{"formula": "PtY₂Zn₅", "sg": "Cmcm, No. 63", "xc": "DFT-r2SCAN", "width of the energy range where the principal components of Re ε differ in sign [eV]": 0.00, "interband ε2 averaged over 800–2500 nm": 60}
{"formula": "Ba₃Ga₂Ni₄", "sg": "C2/m, No. 12", "xc": "DFT-r2SCAN", "width of the energy range where the principal components of Re ε differ in sign [eV]": 0.00, "interband ε2 averaged over 800–2500 nm": 28}
{"formula": "CuPtY₂", "sg": "Pmn2₁, No. 31", "xc": "DFT-r2SCAN", "width of the energy range where the principal components of Re ε differ in sign [eV]": 0.00, "interband ε2 averaged over 800–2500 nm": 41}
{"formula": "PdScSn₄", "sg": "I4/mcm, No. 140", "xc": "DFT-r2SCAN", "width of the energy range where the principal components of Re ε differ in sign [eV]": 0.00, "interband ε2 averaged over 800–2500 nm": 49}
{"formula": "In₃Sr₂", "sg": "Cmce, No. 64", "xc": "DFT-r2SCAN", "width of the energy range where the principal components of Re ε differ in sign [eV]": 0.00, "interband ε2 averaged over 800–2500 nm": 34}
{"formula": "BiSn₂Sr", "sg": "P4/mmm, No. 123", "xc": "r2SCAN+rVV10", "width of the energy range where the principal components of Re ε differ in sign [eV]": 0.00, "interband ε2 averaged over 800–2500 nm": 51}
{"formula": "NiRhB", "sg": "C2/m", "xc": "DFT-r2SCAN", "width of the energy range where the principal components of Re ε differ in sign [eV]": 0.00, "interband ε2 averaged over 800–2500 nm": 52}
{"formula": "La5IrIn2", "sg": "Pbam", "xc": "DFT-r2SCAN", "width of the energy range where the principal components of Re ε differ in sign [eV]": 0.00, "interband ε2 averaged over 800–2500 nm": 38}
{"formula": "Pd₂SrZr", "sg": "P4/mmm, No. 123", "xc": "DFT-r2SCAN", "width of the energy range where the principal components of Re ε differ in sign [eV]": 0.00, "interband ε2 averaged over 800–2500 nm": 29}
{"formula": "Cu₃MgSc₄", "sg": "Pmmm, No. 47", "xc": "DFT-r2SCAN", "width of the energy range where the principal components of Re ε differ in sign [eV]": 0.00, "interband ε2 averaged over 800–2500 nm": 27}
{"formula": "Co₃GeZr₂", "sg": "R3̄m, No. 166", "xc": "DFT-r2SCAN", "width of the energy range where the principal components of Re ε differ in sign [eV]": 0.00, "interband ε2 averaged over 800–2500 nm": 43}
{"formula": "Hf2IrAu", "sg": "P4/mmm", "xc": "DFT-r2SCAN", "width of the energy range where the principal components of Re ε differ in sign [eV]": 0.00, "interband ε2 averaged over 800–2500 nm": 44}
{"formula": "BCo₄Gd", "sg": "P6/mmm, No. 191", "xc": "DFT-r2SCAN", "width of the energy range where the principal components of Re ε differ in sign [eV]": 0.00, "interband ε2 averaged over 800–2500 nm": 44}
{"formula": "Hf₃Se₄", "sg": "C2/m, No. 12", "xc": "DFT-r2SCAN", "width of the energy range where the principal components of Re ε differ in sign [eV]": 0.12, "interband ε2 averaged over 800–2500 nm": 22}
{"formula": "Al₄Pd₆Sr", "sg": "P6̄m2, No. 187", "xc": "DFT-r2SCAN", "width of the energy range where the principal components of Re ε differ in sign [eV]": 0.00, "interband ε2 averaged over 800–2500 nm": 41}
{"formula": "PdAu2Sn2Sb2", "sg": "C2/m", "xc": "DFT-r2SCAN", "width of the energy range where the principal components of Re ε differ in sign [eV]": 0.00, "interband ε2 averaged over 800–2500 nm": 48}
{"formula": "MgPd₄Sc₂Sn", "sg": "R3̄m, No. 166", "xc": "DFT-r2SCAN", "width of the energy range where the principal components of Re ε differ in sign [eV]": 0.00, "interband ε2 averaged over 800–2500 nm": 39}
{"formula": "BaAgZnIn2", "sg": "Imm2", "xc": "DFT-r2SCAN", "width of the energy range where the principal components of Re ε differ in sign [eV]": 0.00, "interband ε2 averaged over 800–2500 nm": 30}
{"formula": "S₂SbSeSn₄", "sg": "P2/m, No. 10", "xc": "r2SCAN+rVV10", "width of the energy range where the principal components of Re ε differ in sign [eV]": 0.00, "interband ε2 averaged over 800–2500 nm": 17}
{"formula": "FeRuY", "sg": "Imma, No. 74", "xc": "DFT-r2SCAN", "width of the energy range where the principal components of Re ε differ in sign [eV]": 0.00, "interband ε2 averaged over 800–2500 nm": 44}
{"formula": "Ge₄Ir₃La₂Sc", "sg": "P4̄m2, No. 115", "xc": "DFT-r2SCAN", "width of the energy range where the principal components of Re ε differ in sign [eV]": 0.00, "interband ε2 averaged over 800–2500 nm": 30}
{"formula": "Mg5Rh2AgIn2", "sg": "P4/mbm", "xc": "DFT-r2SCAN", "width of the energy range where the principal components of Re ε differ in sign [eV]": 0.00, "interband ε2 averaged over 800–2500 nm": 49}
{"formula": "Ag₅PTe₆", "sg": "C2/m, No. 12", "xc": "r2SCAN+rVV10", "width of the energy range where the principal components of Re ε differ in sign [eV]": 0.00, "interband ε2 averaged over 800–2500 nm": 41}
{"formula": "ErInRh", "sg": "P6̄2m, No. 189", "xc": "DFT-r2SCAN", "width of the energy range where the principal components of Re ε differ in sign [eV]": 0.00, "interband ε2 averaged over 800–2500 nm": 47}
{"formula": "AuIn₂Pt", "sg": "P3̄m1, No. 164", "xc": "DFT-r2SCAN", "width of the energy range where the principal components of Re ε differ in sign [eV]": 0.00, "interband ε2 averaged over 800–2500 nm": 20}
{"formula": "LaNi4Ga6", "sg": "P-6m2", "xc": "DFT-r2SCAN", "width of the energy range where the principal components of Re ε differ in sign [eV]": 0.00, "interband ε2 averaged over 800–2500 nm": 45}
{"formula": "Au₃Hf", "sg": "Pmmn, No. 59", "xc": "DFT-r2SCAN", "width of the energy range where the principal components of Re ε differ in sign [eV]": 0.00, "interband ε2 averaged over 800–2500 nm": 28}
{"formula": "BaIn4Ga3", "sg": "P4/mmm", "xc": "DFT-r2SCAN", "width of the energy range where the principal components of Re ε differ in sign [eV]": 0.00, "interband ε2 averaged over 800–2500 nm": 41}
{"formula": "SrZnIn2", "sg": "Cmcm", "xc": "DFT-r2SCAN", "width of the energy range where the principal components of Re ε differ in sign [eV]": 0.00, "interband ε2 averaged over 800–2500 nm": 29}
{"formula": "Rh₃SnSr₂", "sg": "R3̄m, No. 166", "xc": "DFT-r2SCAN", "width of the energy range where the principal components of Re ε differ in sign [eV]": 0.00, "interband ε2 averaged over 800–2500 nm": 35}
{"formula": "AlHfScZr", "sg": "Pmmm, No. 47", "xc": "DFT-r2SCAN", "width of the energy range where the principal components of Re ε differ in sign [eV]": 0.00, "interband ε2 averaged over 800–2500 nm": 43}
{"formula": "Al₂CoMn", "sg": "P4/mmm, No. 123", "xc": "DFT-r2SCAN", "width of the energy range where the principal components of Re ε differ in sign [eV]": 0.00, "interband ε2 averaged over 800–2500 nm": 23}